Computed values

When C-doped SrZrO3 perovskite (1 C replacing Zr per 8 f.u.) (stress-free, space group P1, pseudocubic axes a ≤ b ≤ c) is calculated with LDA (remark: not checked against measurements; includes local shifts around the defects), the mean polar displacement of Zr along a is 0.027 Å, the mean polar displacement of Zr along b is 0.036 Å, the mean polar displacement of Zr along c is 0.049 Å and the ionic polarization from formal charges is 23.5 μC/cm².

We ran PBEsol on Y-substituted perovskite SrZrO3 (1 Y_Zr + 1 H_i per 8 f.u.) (lowest arrangement found, stress-free, space group P1, pseudocubic axes a ≤ b ≤ c) (remark: not checked against measurements; includes local shifts around the defects) and found that its mean polar displacement of Zr along a is 0.017 Å, its mean polar displacement of Zr along b is 0.010 Å and its mean polar displacement of Zr along c is 0.004 Å.